When dissolved Co in OsAl in Pm-3m (rich limits set by the pure elements or spontaneous vacancies, ignoring other compounds) is calculated with optB86b-vdW on r²SCAN geometries (remark: the same calculation in r2SCAN missed its lab check; this route is in doubt), the Os-rich equilibrium activation enthalpy of diffusion via V_Os, with its most stable site as the zero of energy is 4.15 eV, the Q (V_Al mechanism, equilibrium, Os-rich, from the most stable site) is 6.83 eV, the Q (V_Os mechanism, equilibrium, Al-rich, from the most stable site) is 3.41 eV and the Al-rich equilibrium activation enthalpy of diffusion via V_Al, with its most stable site as the zero of energy is 9.04 eV.